Computed values

1. Ti5Si3 on Ge(001): r²SCAN energy per unit interface area 0.829 J m⁻²
2. nickel disilicide/gallium antimonide (001) contact: r²SCAN energy per unit interface area 0.896 J m⁻²